[r2SCAN meta-GGA] amorphous InGaZnO4 of low density (4.75 g/cm³), Ga atom (bonded to 4 O; 3.62 Å from the defect) at an O vacancy (charge +2; the missing O was bonded to 1 In, 1 Ga and 2 Zn; nearest metals Zn at 2.0 Å, Ga at 2.1 Å, Zn at 2.1 Å, In at 2.9 Å and Zn at 3.1 Å) (remark: such values missed their lab check; a learned potential made the glass): nuclear quadrupole coupling constant C_Q of ⁷¹Ga = -31.9 MHz, EFG tensor asymmetry = 0.54
[HSE06 hybrid DFT] alpha-quartz SiO2 (P3221), interstitial F next to interstitial H, net spin 1 μB at charge -1 and 0 μB at charge -2 (remark: one charge is never the lowest (negative U); the pair isn't bound at some charges; such values missed their lab check): 0 K emission peak width (FWHM) for capture of a VBM hole by the -2 charge state = 0.68 eV